Simulation summary

- ordered In0.75Ga0.25As (P3m1), Ge_Ga center, 1 of 4 replaced: HSE03 calculated HOMO-LUMO gap 0.000 eV
- kawazulite (Bi2Te2Se), Br_Te center, 1 of 14 replaced: LDA calculated HOMO-LUMO gap 0.000 eV